Formula  Space group  Case  Theory  Remark  Result
MgZnO2  P3m1  -  GGA-PBEsol  -  lowest zone-center optical phonon frequency (negative if imaginary) 130.8 1/cm; mean high-frequency relative permittivity 3.806
Fe6CoNi5  P4/mmm  +2% biaxial strain in the (001) plane  GGA-PBEsol  -  spin polarisation of the electronic states near the Fermi level -39.64 %; maximum atom-resolved spin moment 2.616 μB; ⟨σ_∥⟩ (tension positive) 4.255 GPa
tetragonal PbTiO3  P4mm  -0.8% biaxial strain in the (001) plane  GW (G₀W₀@PBE)  -  calculated smallest direct gap 3.995 eV
fcc zirconium  -  -  GGA-PBEsol  -  electronic DOS in a window of about ±0.2 eV centered on the Fermi energy 1.416 states/eV per atom; mean magnitude of the group velocity on the Fermi surface 5.135 10⁵ m/s; Drude plasma energy ħω_p averaged over directions 6.885 eV; ρ_0λ averaged over transport directions 5.706 10⁻¹⁶ Ω m²
ZrVSe3Te  -  ultrathin sheet  r²SCAN  -  electronic DOS in a window of about ±0.2 eV centered on the Fermi energy 0.397 states/eV per atom; spin polarisation of the electronic states near the Fermi level 65.23 %; maximum atom-resolved spin moment 1.441 μB
CoPtPdNi  Cmmm  -  PET-OMat-S (machine-learned potential)  without LO-TO splitting  top zone-centre optical mode 233 1/cm
Hf3SnS8  P-3m1  (0001) in-plane biaxial strain of +3%  PBE+D3(BJ)  doubtful  strain energy 18.72 meV/atom
W2SSe3  P3m1  +1.5% biaxial strain in the (0001) plane  PET-MAD-S 1.6+D3(BJ) (machine-learned potential)  -  strain energy 7.041 meV/atom; ⟨σ_∥⟩ (tension positive) 3.663 GPa
layered alpha-lithium aluminium oxide  -  (0001) in-plane biaxial strain of +1.2%  GGA-PBEsol  without LO-TO splitting  top zone-centre optical mode 699 1/cm
Ga3AlN2As2  Cmm2  +2% biaxial strain in the (001) plane  PBE+D3  -  average volume per atom 16.9 Å³/atom
In2Al3AsSb4  Imm2  -  PBE+D3  -  directional harmonic mean hole mass ⟨1/m_h*⟩⁻¹ 0.089 mₑ
NaGe3P3  Pmc21  (001) in-plane biaxial strain of -3%  GGA-PBE  -  directional harmonic mean hole mass ⟨1/m_h*⟩⁻¹ 0.796 mₑ; strain energy 10.19 meV/atom; ⟨σ_∥⟩ (tension positive) -2.376 GPa